First-principles data

Crystal & Symmetry & Functional & net spin moment [μB/atom] \\
\hline
SmScSi & I4/mmm & r²SCAN & 2.05 \\